Calculated properties

DyPt4In (space group #216)
functional: DFT-r2SCAN
single-crystal elastic constant C11: 235 GPa
single-crystal elastic constant C12: 154 GPa
single-crystal elastic constant C44: 78.0 GPa

Cs2PCl6 (space group Fm-3m)
functional: r2SCAN+rVV10
volume: 29 A^3/atom

YRuGa2 (space group #11)
functional: DFT-r2SCAN
ωp: 3.48 eV
Fermi velocity vF (rms): 4.17 ×10⁵ m/s
product of resistivity and mean free path: 17.8 ×10⁻¹⁶ Ω m²
ωp,min: 3.01 eV
maximum plasma frequency: 4.18 eV
product of bulk resistivity and mean free path (ρ0λ) along the optimal axis: 12.2 ×10⁻¹⁶ Ω m²

PrPt2 (space group #227)
functional: DFT-r2SCAN
Pr 5d PDOS at EF (states/eV/Pr atom): 0.28
Pt 5d PDOS at EF (states/eV/Pt atom): 0.15

C7H6K3N3O4PbS3 (space group P21/m)
functional: r2SCAN+rVV10
volume: 16 A^3/atom

BiTiS2 (space group #13)
functional: DFT-r2SCAN
reflectance (λ = 450 nm): 40 %
reflectance (λ = 550 nm): 42 %
reflectance (λ = 633 nm): 42 %
reflectance (λ = 650 nm): 43 %

CaPdAl11 (space group #12)
functional: DFT-r2SCAN
ωp: 6.20 eV
Fermi velocity vF (rms): 8.49 ×10⁵ m/s
product of resistivity and mean free path: 11.7 ×10⁻¹⁶ Ω m²
ωp,min: 4.92 eV
maximum plasma frequency: 7.48 eV
product of bulk resistivity and mean free path (ρ0λ) along the optimal axis: 8.39 ×10⁻¹⁶ Ω m²

Cr3MnPd12 (space group #123)
functional: DFT-r2SCAN
mean atoms-in-molecules (AIM) basin volume for Cr: 10.7 Å3
mean atoms-in-molecules (AIM) basin volume for Mn: 10.8 Å3
mean atoms-in-molecules (AIM) basin volume for Pd: 16.2 Å3

NiGa2MoO6 (space group #15)
functional: r2SCAN+U
K/G: 2.79
speed of sound (longitudinal): 6.78 km/s
transverse wave speed cT: 3.34 km/s
Debye sound velocity vD: 3.75 km/s
Debye temperature TD: 499 K
κL,min: 1.5 W/(m K)

RbPHS3 (space group #12)
functional: DFT-r2SCAN
closest H–S contact distance: 1.64 angstrom
closest P–S contact distance: 1.98 angstrom
closest Rb–S contact distance: 3.52 angstrom

Mo3SnN (space group #221)
functional: DFT-r2SCAN
reflectance (λ = 450 nm): 62 %
reflectance (λ = 550 nm): 62 %
reflectance (λ = 633 nm): 67 %
reflectance (λ = 650 nm): 67 %

SrPrCuTe3 (space group Cmcm)
functional: r2SCAN+rVV10
electron effective mass along [100]: 0.29 m0
c-axis electron effective mass: 0.94 m0
effective mass of electrons along the crystallographic b axis: 1.1 m0